Simulation summary

amorphous InGaZnO4 (cooled at 270 K/ps), Ga atom (bonded to 4 O; 3.45 Å from the defect) at interstitial H (charge +1; as a hydroxyl; nearest metals Ga at 2.4 Å, Zn at 2.4 Å, Zn at 2.6 Å, Zn at 2.9 Å and Zn at 3.2 Å) by r2SCAN meta-GGA (remark: such values missed their lab check; a learned potential made the glass) → ⁷¹Ga NMR quadrupolar coupling parameter C_Q 16.2 MHz, η$_Q$ 0.31
a-Ga$_2$O$_3$, O atom (bonded to 3 Ga; 3.52 Å from the defect) at an O vacancy (charge +2; the missing O was bonded to 3 Ga; nearest metals Ga at 2.3 Å, Ga at 2.4 Å, Ga at 2.7 Å, Ga at 3.0 Å and Ga at 3.3 Å) by HSE06 on r2SCAN geometries (remark: such values missed their lab check; a learned potential made the glass) → nuclear quadrupole coupling constant C_Q of ¹⁷O 5.02 MHz
initially bare β-Si3N4(10-10), after adsorbing 1.5 Cl per nm², 1.32 nm² cell by HSE06//r2SCAN+rVV10 (remark: a rebuilt layer, which a real surface needn't reach) → vacuum potential energy step change from the unmodified surface, relative to the deep-slab potential -0.25 eV
alpha-cristobalite SiO$_2$ (101) surface, single silanol coverage 4.9 /nm², reaction O-ZrCl3* + NH3 → O-ZrCl2(NH2)* + HCl (co-reactant's ligand exchange; following O-H* + ZrCl4 → O-ZrCl3* + HCl; the grafted Zr is bonded to one O and one OH of the surface), 1.63 nm² surface cell by r2SCAN+rVV10 → d(H–Cl) at the TS (bond formed) 1.41 Å, d(Zr–N) at the TS (bond formed) 2.09 Å, R(N-H) in the transition-state geometry, bond broken 1.55 Å, R(Zr-Cl) in the transition-state geometry, bond broken 3.58 Å, minimum possible magnitude of the imaginary frequency at the saddle point 94 cm⁻¹
monoclinic HfO$_2$, nearest-neighbor N$_{\mathrm{O}}$–Y$_{\mathrm{Hf}}$ pair, charge +4, at a 3-fold site of O, C1 symmetry, local vibrational mode: the highest of 3, mainly a stretch of O-N by r2SCAN meta-GGA (remark: its lab check passed, but had no case like this) → ν$_{harm}$(¹⁵N) − ν$_{harm}$(¹⁴N) for isotopic substitution of the defect N -25.2 cm⁻¹, ¹⁶O → ¹⁸O isotope shift of the harmonic frequency for an O atom 1.25 Å from the defect N atom -31.0 cm⁻¹
chlorine-terminated silicon (100) in the 2×1 reconstruction (one Cl at each end of every dimer), one impact of a neutral 50 eV Ar atom, incident at 75° from the normal, on a line that passes 0.97 Å from Cl 1.9 Å above the top and 0.70 Å from Cl 1.9 Å above the top, slab at 0 K, at the moment of the greatest force on the projectile by RPBE on r2SCAN geometries (remark: not checked against measurements; one trajectory, not a mean) → potential energy with respect to the substrate at rest and the projectile at infinite separation 6.52 eV
S vacancy near the interface between amorphous HfO$_2$ and monolayer MoS$_2$, HfO$_2$ on top, 1.5 Å into the monolayer MoS2 from interface 2, at a site bonded to 3 Mo, Fermi level at the VBM of monolayer MoS2, against orthorhombic S8 by HISS (remark: one site in one model; not checked against measurements) → formation energy, charge state +1 2.95 eV, formation energy, charge state 0 3.15 eV, formation energy, charge state -2 6.26 eV
the gas-phase reaction SiH3Cl → SiH2Cl + H by a collision-limit estimate on PBE0-D3(BJ) (remark: not checked against measurements) → log10 of the upper limit to the high-pressure-limit rate constant (s⁻¹) at 200 °C -22.9, log10 of the upper limit to the high-pressure-limit rate constant (s⁻¹) at 300 °C -15.9, log10 of the upper limit to the high-pressure-limit rate constant (s⁻¹) at 400 °C -10.9
bare TiN(100), C atom (in C3H7Cl2Si; bonded to 3 H and C) of reacted Si(nPr)Cl3 (split into C3H7Cl2Si (on Ti) and Cl (on Ti)), coverage 0.86 per nm² by PBEsol ΔSCF on r2SCAN+rVV10 geometries (remark: not checked against measurements; other products may be lower) → core-level C 1s binding-energy shift (relative to C bonded to 3 H and C in gaseous Si(nPr)Cl3, after adding the adsorbate-free surface's work function) -2.71 eV
*Al(CH$_3$CH(CH$_2$)CH$_3$)3 + *RhCl(CO)$_2$ → *Al(CH$_3$CH(CH$_2$)CH$_3$)3Cl + *Rh(CO)$_2$ step over the Al–Rh-terminated RhAl (110) facet by harmonic transition-state theory on r2SCAN+rVV10//rev-vdW-DF2 (remark: the same calculation in rev-vdW-DF2 missed its lab check on barriers; only an estimate, as no saddle converged) → log10 of the forward rate constant in site⁻¹ s⁻¹ at 200 °C and unit coverages -1.8, log10 of the forward rate constant in site⁻¹ s⁻¹ at 300 °C and unit coverages 0.8, log10 of the forward rate constant in site⁻¹ s⁻¹ at 400 °C and unit coverages 2.7, log₁₀(k_−1/s⁻¹), reverse step, per site with θ = 1 for each reacting adsorbate, T = 300 °C -2.1
HI(a) → H(a) + I(a) dissociation step on the Al/Ni-terminated NiAl(110) facet by r2SCAN+rVV10//rev-vdW-DF2 (remark: the same calculation in rev-vdW-DF2 missed its lab check; no saddle, as the path falls straight to the products; the top lies below the separated reactants or products) → energy of the highest point on the proposed path relative to the adsorbed reactant -0.01 eV, peak energy of the proposed reaction pathway with respect to the gaseous reactant -0.38 eV
surface reaction CHCCHC(C)CHC_ads → CCHC(C)CHC_ads + CH_ads over Ru(10$\bar{1}$1) by harmonic transition-state theory on optB88-vdW//rev-vdW-DF2 (remark: the same calculation in rev-vdW-DF2 missed its lab check on barriers) → log10 of the rate constant of the forward reaction in s⁻¹ at 200 °C 6.2, log10 of the rate constant of the forward reaction in s⁻¹ at 300 °C 7.3, log10 of the rate constant of the forward reaction in s⁻¹ at 400 °C 8.2, log₁₀(k_−1/s⁻¹), reverse step, per site with θ = 1 for each reacting adsorbate, T = 300 °C -1.5
SiO$_2$/Si$_{0.5}$Ge$_{0.5}$(001) strained to Si, Si dangling bond (backed by two Si and one Ge, a centre of the Pb family) near the interface, 0.9 Å into the Si0.5Ge0.5 from interface 1, total charge 0, reaction: Si• + H2 → Si-H + H by r2SCAN+rVV10 (remark: one path at one site in one model; the released atom ends up bonded, not free; the reactants have a lower arrangement; the same calculation in HSE06 missed its lab check) → forward reaction barrier 1.07 eV
gas-phase dissociative ionization e⁻ + Hf(CF3)(OMe)3 → Hf(OMe)3 + CF3⁺ + 2 e⁻ by B2GP-PLYP-D3(BJ)//ωB97X-D3(BJ) (remark: not checked against measurements) → thermodynamic threshold energy at 0 K 12.58 eV
an O vacancy near the interface of amorphous Al2O3 on amorphous In3GaZn2O8, 5.2 Å into the amorphous In3GaZn2O8 from interface 2, at a site bonded to 2 In + 2 Zn by HSE06 hybrid DFT (remark: one site in one model; a lower structure may be missing; this method missed its lab check) → Hubbard U of the defect level, U_eff, with q = +1 as the middle charge state -1.09 eV
an isolated pair of neutral Ag and Bi atoms, lowest electronic state found, head-on collision, by centre-of-mass energy by scalar-relativistic PBE0 (remark: not checked against measurements) → minimum internuclear distance at a collision energy of 300 eV 1.025 Å, minimum internuclear distance at a collision energy of 1000 eV 0.768 Å, minimum internuclear distance at a collision energy of 3000 eV 0.564 Å